Q: What does r2SCAN+D4 give for Ga2TeS (P63mc) (+0.8% biaxial strain in the (0001) plane)?
A: The average volume per atom is 26.3 Å3/atom.

Q: What does DFT (r2SCAN) give for monoclinic Ba4Ag3AuSb4 (C2, #5)?
A: The ρ_calc is 6.753 g cm⁻³, the nearest-neighbor distance averaged over all atoms is 3.059 Å, the cell parameter a is 6.772 Å, the b is 16.70 Å, the c-axis length is 6.772 Å and the cell angle beta (conventional cell) is 90.21 deg.